First-principles data

| Formula | Case | Theory | Remark | Total adsorption energy of the two co-adsorbed reactants (negative for exothermic adsorption) [eV] | Energy of reaction for infinitely separated reactants and products [eV] | Energy of reaction for the most favourable site examined, with reactants and products at infinite separation [eV] | Reaction energy from separated reactants to adsorbed products [eV] |
|---|---|---|---|---|---|---|---|
| α-quartz SiO2(10-10) with a vicinal silanol density of 7.6 nm⁻² | etch step (*O)3Si(OH) + HF(g) + HF(g) → (*O)2SiF(OH) + *OH + HF(g) (HF breaking the Si-O back bond, with a second HF as the proton's relay), in-plane cell area of 1.31 nm² | r²SCAN+rVV10 | not checked against measurements | -1.18 | 1.32 | -0.46 | 0.51 |